optB88-vdW run on hcp zinc in P6₃/mmc finished: c-axis resistivity–mean free path product = 6.621 10⁻¹⁶ Ω m²
PBEsol run on Au5Ag in P-62m finished: c-axis resistivity–mean free path product = 9.035 10⁻¹⁶ Ω m²
r2SCAN run on tetragonal AgMgSr₄ in P4/mmm finished: c-axis resistivity–mean free path product = 22.01 10⁻¹⁶ Ω m²
PBEsol run on MoAlC in P4/nmm finished: c-axis resistivity–mean free path product = 21.58 10⁻¹⁶ Ω m²
r2SCAN run on rutile tungsten dioxide finished: c-axis resistivity–mean free path product = 13.70 10⁻¹⁶ Ω m²
r2SCAN run on hexagonal P₃Ta₂ in P6̄m2, cell parameters taken from Mo₂P₃ (remark: doubtful) finished: c-axis resistivity–mean free path product = 16.09 10⁻¹⁶ Ω m²
PBEsol run on Ba2CaAl in P4/mmm, on the lattice of Sr2CaAl finished: c-axis resistivity–mean free path product = 69.04 10⁻¹⁶ Ω m²
r2SCAN run on hexagonal Ag₅Ca in P6/mmm finished: c-axis resistivity–mean free path product = 7.831 10⁻¹⁶ Ω m²
PBEsol run on ScIr2Al3 in P6/mmm, on the lattice of YIr2Al3 finished: c-axis resistivity–mean free path product = 8.510 10⁻¹⁶ Ω m²
PBEsol run on tetragonal Mg₂NbZn₃ in P4/mmm finished: c-axis resistivity–mean free path product = 15.33 10⁻¹⁶ Ω m²
r2SCAN run on tetragonal AgCaSi₃ in I4mm finished: c-axis resistivity–mean free path product = 59.92 10⁻¹⁶ Ω m²
r2SCAN run on tetragonal CGeSi₂ in P4̄m2 finished: c-axis resistivity–mean free path product = 93.31 10⁻¹⁶ Ω m²
r2SCAN run on tetragonal GaHf₂Ti in P4/mmm finished: c-axis resistivity–mean free path product = 12.95 10⁻¹⁶ Ω m²
PBEsol run on trigonal BaGa₂Si₂ in P3̄m1 finished: c-axis resistivity–mean free path product = 48.01 10⁻¹⁶ Ω m²
r2SCAN run on rhombohedral Ta₄V in R3̄m finished: c-axis resistivity–mean free path product = 5.214 10⁻¹⁶ Ω m²
r2SCAN run on trigonal BaCu₂Ge₂Y in P3̄m1 finished: c-axis resistivity–mean free path product = 28.26 10⁻¹⁶ Ω m²
PBEsol run on MgCd3 in I4/mmm finished: c-axis resistivity–mean free path product = 7.927 10⁻¹⁶ Ω m²
PBEsol run on tetragonal BaInSnZn₂ in I4̄m2, cell parameters taken from BaAu₂InSn finished: c-axis resistivity–mean free path product = 28.12 10⁻¹⁶ Ω m²
r2SCAN run on rhombohedral C₂HfV₂ in R3̄m finished: c-axis resistivity–mean free path product = 21.73 10⁻¹⁶ Ω m²
PBEsol run on Nb5In in P-62m, on the lattice of Zr5In finished: c-axis resistivity–mean free path product = 11.31 10⁻¹⁶ Ω m²
PBEsol run on tetragonal TiZr₂ in I4/mmm finished: c-axis resistivity–mean free path product = 6.476 10⁻¹⁶ Ω m²
r2SCAN run on trigonal ordered Sr₀.₅Ca₀.₅PtGa in P3̄m1, cell parameters taken from SrYPt₂Ga₂ finished: c-axis resistivity–mean free path product = 42.66 10⁻¹⁶ Ω m²
r2SCAN run on tetragonal LaNZn in P4₂/mmc, cell parameters taken from LaNiN finished: c-axis resistivity–mean free path product = 18.24 10⁻¹⁶ Ω m²
r2SCAN run on BaRuAs2 in R-3m finished: c-axis resistivity–mean free path product = 66.81 10⁻¹⁶ Ω m²
r2SCAN run on Ca2Ni in I4/mcm finished: c-axis resistivity–mean free path product = 15.98 10⁻¹⁶ Ω m²
r2SCAN run on tetragonal IrPt in P4/mmm finished: c-axis resistivity–mean free path product = 3.530 10⁻¹⁶ Ω m²
r2SCAN run on tetragonal GeLaZn in P4/nmm finished: c-axis resistivity–mean free path product = 36.18 10⁻¹⁶ Ω m²
r2SCAN run on hexagonal Cd₅Rb in P6/mmm, cell parameters taken from RbAu₅ finished: c-axis resistivity–mean free path product = 9.563 10⁻¹⁶ Ω m²
PBEsol run on rhombohedral Al₂B in R3̄m finished: c-axis resistivity–mean free path product = 7.959 10⁻¹⁶ Ω m²
r2SCAN run on tetragonal Mo₂Ti₃Zn in P4/mmm finished: c-axis resistivity–mean free path product = 13.05 10⁻¹⁶ Ω m²
r2SCAN run on LaCoGe3 in I4mm finished: c-axis resistivity–mean free path product = 17.36 10⁻¹⁶ Ω m²
r2SCAN run on YAu2Ga2 in I4/mmm finished: c-axis resistivity–mean free path product = 16.29 10⁻¹⁶ Ω m²